Computed values

* AbbA BccB stacking configuration of a parallel GaS bilayer, under a vertical pressure of 4 GPa, sites lettered from the bottom, anions in capitals: optB86b-vdW (remark: not checked against measurements) distance from the top atomic plane of the lower layer to the bottom atomic plane of the upper layer 2.700 Å, potential step (top vacuum minus bottom vacuum) -36.7 mV, interlayer shear mode frequency in the rigid-layer approximation 28.8 1/cm, interlayer breathing mode frequency in the rigid-layer approximation 53.0 1/cm, V_top − V_bottom (mean electrostatic potential at each layer's atoms) -36.2 mV
* a parallel bilayer of MoGe2N4 in AbBcBbA BcCaCcB stacking, sites lettered from the bottom, anions in capitals: r2SCAN+rVV10 distance from the top atomic plane of the lower layer to the bottom atomic plane of the upper layer 2.840 Å, interlayer shear mode frequency in the rigid-layer approximation 18.0 1/cm, interlayer breathing mode frequency in the rigid-layer approximation 30.0 1/cm